Simulation summary

Crystal & Space group & Case & Functional & Remark & Result \\
\hline
CaMgCu & P31m, no. 157 & neutral Mg-site vacancy, 27-atom cell & HSE06 & - & density of states within about 0.4 eV of the Fermi energy 0.481 states/eV per atom \\
LaPdHg & P-62m, no. 189 & - & r²SCAN+D3(BJ)-ATM & - & heat of formation -0.79 eV/atom \\
Ru2Pt3 & R-3m & (10-11) surface, 7.0 Å film & r2SCAN & - & avg. NN distance r$_{NN}$ 2.599 Å; film thickness (nucleus to nucleus) 5.493 Å; closest atom–atom distance 2.507 Å \\
TiHf$_2$NbO$_8$ & Cmmm, no. 65 & neutral O-site vacancy (next to 2 Hf and 1 Nb), 24-atom cell & r²SCAN+D3(BJ) & doubtful: the cell's symmetry or starting geometry may have kept it from a lower structure & maximum spin magnetic moment on a single atom 0.488 μ_B \\
IrCu$_2$ & P-3m1, no. 164 & (0001) slab, 12.6 Å film & PET-OMat-S (machine-learned potential) & - & surface energy γ 1.79 J/m2 \\
HfZrS$_2$Se$_2$ & - & Bi-for-Se substitution (site 1 of 4) in a sheet, 1 in 12 & HSE06 & - & calculated largest energy gap near the Fermi level 0.595 eV; calculated HOMO-LUMO energy gap ΔE$_{HL}$ 0.000 eV \\
TaWSe$_3$Te & P3m1, no. 156 & - & LDA & - & density of states within about 0.4 eV of the Fermi energy 0.429 states/eV per atom \\
InGa$_6$AlN$_8$ & P-4m2, no. 115 & neutral In-on-Ga antisite (site 1 of 2), 32-atom cell, from the pure elements & HSE06 & doubtful: it includes the strain energy of another functional's geometry & energy of formation 1.55 eV \\
AgAl$_6$ & R-3m, no. 166 & (11-20) slab, 7.2 Å film & EAM (force field) & - & surface energy γ 1.06 J/m2 \\
HfSnPtSe$_6$ & R3, no. 146 & sheet, 1 layer & SOGGA & - & harmonic average of the effective mass of holes over crystal directions 0.322 m_0 \\
Sc$_3$PdO & Cmcm, no. 63 & N-for-O substitution, 1 in 6 & HSEsol & - & density of states within about 0.4 eV of the Fermi energy 0.551 states/eV per atom \\
C15 NbCo$_2$ & Fd-3m, no. 227 & Cr-for-Co substitution, 1 in 16 & r2SCAN & - & lattice parameter a 6.691 Å; mean dopant–neighbour distance over the 6 closest atoms 2.318 Å; relative variation of the volume per atom 0.723 % \\
CaPtAs & P-6m2 & Sr substituting for Ca, 12.5% Sr & rMS-RPBEl & doubtful & density of states within about 0.4 eV of the Fermi energy 0.391 states/eV per atom \\
Ti$_3$W$_2$Zn & - & (110) film, about 9 Å thick, with V for the outermost Ti & BLYP & - & magnetization M 0.07 Bohr magnetons per atom \\
In6GaB3P4As6 & C2 & - & r2SCAN & - & heat of formation -0.09 eV/atom \\
SrCoZnP & P4/nmm, no. 129 & (101) slab, 3.5 Å film & PBEsol & - & work function φ 4.16 eV \\
Hf$_2$TiSe$_4$Te$_2$ & - & sheet & LDA & doubtful & work function φ 5.33 eV \\
Rh$_2$Pt & P-3m1, no. 164 & (0001) slab, 19.9 Å film & optB86b-vdW & - & surface energy γ 2.73 J/m2 \\
Cu$_8$In & I4/mmm, no. 139 & - & PET-MAD-S 1.6 (machine-learned potential) & - & arithmetic mean of the Voigt and Reuss shear moduli 48.68 GPa; VRH Young's modulus 128.9 GPa; single-crystal elastic constant C11 203.5 GPa; single-crystal elastic constant C12 56.91 GPa; single-crystal elastic constant C13 105.1 GPa; single-crystal elastic constant C33 156.3 GPa \\
GaAlBi$_2$ & R3m, no. 160 & Sb-for-Bi substitution (next to 3 Al and 1 Ga), 1 in 14 & r2SCAN & - & lattice parameter a 4.489 Å; unit-cell parameter c 21.98 Å; mean dopant–neighbour distance over the 4 closest atoms 2.688 Å; relative variation of the volume per atom -0.708 % \\
Pb$_3$Zn$_2$S$_5$ & Cm, no. 8 & neutral S-on-Pb antisite (site 3 of 3), 30-atom cell & LDA & - & calculated largest energy gap near the Fermi level 0.700 eV; calculated HOMO-LUMO energy gap ΔE$_{HL}$ 0.700 eV \\
MgHf$_2$Ni$_4$Al & P-3m1, no. 164 & (11-20) slab, 10.3 Å film & r²SCAN+rVV10 & - & calculated band gap 0.00 eV \\
Fe$_3$Ir & - & (100) film, about 8 Å thick ({0001} on the underlying hexagonal axes), with Ru for the outermost Fe & TASK & - & density of states within about 0.2 eV of the Fermi energy 1.087 states/eV per atom; spin polarization ratio near the Fermi energy 8.70 %; maximum spin magnetic moment on a single atom 2.789 μ_B \\
fergusonite LaNbO$_4$ & C2/c, no. 15 & Re-for-Nb substitution, 1 in 4 & r2SCAN & - & ΔE$_{sub}$ 5.35 eV \\